DFT results

In3GaTeSe3 (Pm), Pm order with 33% unlike pairs
functional: DFT-LDA
remark: doubtful: it includes the strain energy of another functional's geometry
energy relative to the Pm order with 39% unlike pairs: -2.117 meV/atom